{"compound": "interstitial H in amorphous In-Ge oxide (In:Ge = 5:1)", "system": "mean over samples", "method": "HSE06 (relaxed in HSE06)", "remark": "a learned potential made the glass; the activation energy is too high, to judge by measurements on In-Ga-Zn oxides", "migration energy for long-range transport measured from the global-minimum site, charge state +1 [eV]": 1.19}
{"compound": "Re_5 cluster on the clean GaN(10-10) surface", "system": "best structure from the search, no reaction with the substrate", "method": "r2SCAN+rVV10", "remark": "this method missed its lab check; a larger cell may hold a lower, longer shape", "E_form per atom (vs. bulk metal) [eV]": 2.69, "energy released per atom on forming the adsorbed cluster from free gas-phase atoms (positive if exothermic) [eV]": 5.27}
{"compound": "ZrSiO4", "space_group": "I41/amd", "system": "F–H defect pair (F(O)–H(i)), charge +1, spin 1/2, about C1 symmetry, nucleus: F with 1 Si at 1.66 Å and 2 Zr at 2.35 to 2.54 Å, part of the defect, 2.35 Å from the atom with the most spin", "method": "PBEsol on HSE06 geometries", "remark": "this charge is never the stable one", "spin density integrated over the atom's Voronoi cell [electrons]": 0.033}
{"compound": "AlMo3", "space_group": "Pm-3n", "system": "P bound to the Mo vacancy", "method": "RPBE on rescaled r2SCAN geometries", "remark": "not checked against measurements", "log10 of the vacancy-to-host-atom ratio at which half of the phosphorus is trapped at 100 °C": -84.6, "log10 of the vacancy-to-host-atom ratio at which half of the phosphorus is trapped at 400 °C": -47.3, "log10 of the vacancy-to-host-atom ratio at which half of the phosphorus is trapped at 800 °C": -29.9}